First-principles data

We ran PBE on BeAlB4 in Cmmm and found that its density is 2.73 g/cm³, its energy above competing phases is 125 meV/atom, its cohesive energy is 5.27 eV/atom and its states at Fermi level is 0.13 per eV per atom.
We ran LAK on CaMg₂SbN in P4/mmm, no. 123 and found that its density is 3.97 g/cm³.
We ran r2SCAN on LiRh₆BeP₃ in P6̄m2, no. 187 and found that its density is 8.31 g/cm³, its energy above competing phases is 95 meV/atom, its cohesive energy is 5.10 eV/atom and its states at Fermi level is 0.42 per eV per atom.
We ran r2SCAN on SmRuGe in Pnma, no. 62 and found that its density is 9.30 g/cm³, its energy above competing phases is 59 meV/atom and its states at Fermi level is 0.67 per eV per atom.
When RbNaF₂ in P4/nmm, no. 129 is calculated with r²SCAN+rVV10, the density is 3.48 g/cm³, the energy above competing phases is 49 meV/atom and the cohesive energy is 3.83 eV/atom.
When K3H5P4O14 in C2/c is calculated with r2SCAN, the density is 2.39 g/cm³, the energy above competing phases is -5 meV/atom and the cohesive energy is 4.65 eV/atom.
As measured, BiI3 (R-3) has a cohesive energy of 1.62 eV per atom (heats of formation). As measured, BiI3 (hexagonal, R-3) has a density of 5.778 g/cm³ (288 K). We ran r²SCAN+rVV10 on BiI3 in P6322 and found that its density is 5.88 g/cm³ and its cohesive energy is 2.18 eV/atom.
When Zr₅Co₃Cu in I4mm, no. 107 is calculated with r2SCAN, the density is 7.36 g/cm³, the energy above competing phases is 21 meV/atom, the cohesive energy is 5.40 eV/atom and the states at Fermi level is 0.69 per eV per atom.
We ran r²SCAN+rVV10 on Ba2GeP in Pnma and found that its density is 4.53 g/cm³, its energy above competing phases is 138 meV/atom, its cohesive energy is 3.91 eV/atom and its states at Fermi level is 0.37 per eV per atom.
When Li₂PdSi₃ in P6₃/mmc, no. 194 is calculated with r2SCAN, the density is 3.91 g/cm³, the energy above competing phases is -20 meV/atom, the cohesive energy is 3.93 eV/atom and the states at Fermi level is 0.11 per eV per atom.
We ran r2SCAN on Li2CaRh in Fm-3m and found that its density is 3.80 g/cm³, its energy above competing phases is 144 meV/atom, its cohesive energy is 2.73 eV/atom and its states at Fermi level is 0.47 per eV per atom.
When ScH in F4̄3m, no. 216 is calculated with r²SCAN+rVV10, the density is 2.88 g/cm³, the energy above competing phases is 91 meV/atom, the cohesive energy is 3.77 eV/atom and the states at Fermi level is 0.48 per eV per atom.
We ran r2SCAN on LuPtSi in Pnma, no. 62 and found that its density is 12.44 g/cm³, its energy above competing phases is -44 meV/atom, its cohesive energy is 6.16 eV/atom and its states at Fermi level is 0.35 per eV per atom.
We ran r²SCAN+U on Cr2TeO6 in P42/mnm and found that its density is 5.79 g/cm³ and its energy above competing phases is -124 meV/atom.
In the lab, LiBeP (P4/nmm) shows a density of 1.98 g/cm³ (anti-PbFCl type). We ran r2SCAN on LiBeP in P4/nmm, no. 129 and found that its density is 1.99 g/cm³, its energy above competing phases is -127 meV/atom and its cohesive energy is 3.59 eV/atom.
We ran r2SCAN on BaSnH in P2₁/m, no. 11 and found that its density is 5.22 g/cm³, its energy above competing phases is 15 meV/atom and its cohesive energy is 3.20 eV/atom.